Calculated properties

initially bare Co(0001), after adsorbing 19.0 Cl per nm² (0.63 nm² cell) was studied in r2SCAN+rVV10 (remark: a lower structure may exist; a rebuilt layer, which a real surface needn't reach; this method missed its lab check on level shifts), where its work function equals 6.20 eV and its change in work function from the unmodified surface equals 1.12 eV.
a rearranged form of bare C54-TiSi2(001), after adsorbing 11.5 N per nm² (periodic surface cell, 1.57 nm² in area) was studied in r2SCAN+rVV10 (remark: a rebuilt layer, which a real surface needn't reach), where its work function equals 4.53 eV and its change in work function from the unmodified surface equals 0.03 eV.
Within r2SCAN, an isolated [100] wire in vacuum, 2.33 nm in diameter, of AlNi (Pm-3m, #221) (104 atoms/cell, cell formula Al52Ni52) (remark: this method missed its lab check on elements' work functions) is found to have a work function of 4.43 eV.
Within RPBE on rescaled r2SCAN geometries, an isolated [2-1-10] wire in vacuum, 1.08 nm in diameter, of Ta2N (P-3m1, #164) (21 atoms/cell, cell formula Ta14N7) (remark: this method missed its lab check on elements' work functions) is found to have a work function of 4.07 eV.